Calculated properties

The close-packed steps, alternately of type A and type B, between (0001) terraces of titanium (Ti) [P6$_3$/mmc, #194] (no reconstruction, monolayer-high) was studied in r2SCAN+rVV10 on rescaled PBEsol geometries (remark: this method missed its lab check; run without spin, though a magnetic state lies lower), where its E$_{step}$ per unit length (extrapolated to L → ∞ from terrace widths L = 5.0–13.8 Å) equals 74.4 meV/Å.